First-principles data

Task: estimate the B3LYP-D4/C-PCM result for the first transition state (TS1) in the aqueous reaction of F⁻ with Sc(OH)<sub>2</sub>(H<sub>2</sub>O)-NHSc(OH)<sub>2</sub>(H<sub>2</sub>O) (ScN model cluster, Sc-N scission) (3 further explicit waters, etchant at 1 mol/L, a path on which the metal first binds the new group; at this point: Sc-F forms).
Answer: Sc-N distance (bond to the leaving group) 2.168 Å, magnitude of the imaginary frequency 75 cm-1, Sc-F distance (forming bond) 3.085 Å and angle between the forming bond and the bond to the leaving group 77 degrees